{"formula": "RbNbS3", "sg": "Cmc21", "case": "gap: HSE06, wavelength: 780, thickness: 500", "xc": "an independent-particle absorption spectrum (r²SCAN+rVV10, shifted to HSE06's gap)", "theoretical absorption onset relative to the band gap [eV]": 0.89, "difference in optical absorption threshold between polarizations [eV]": 0.57, "α at λ = 780 nm [per μm]": 0.82, "theoretical maximum solar cell efficiency for a film 500 nm thick [%]": 13.9, "RI at 780 nm": 3.04, "birefringence value (Δn) at λ = 780 nm": 1.074}
{"formula": "GaSeBr", "sg": "Pnma, No. 62", "xc": "r²SCAN+rVV10", "mass density [g cm⁻³]": 4.64, "E_compound − E_competing phases [meV atom⁻¹]": -39, "cohesive energy Ec [eV per atom]": 3.24, "measured": "GaSeBr (phase not stated): density = 3.96 g/cm³"}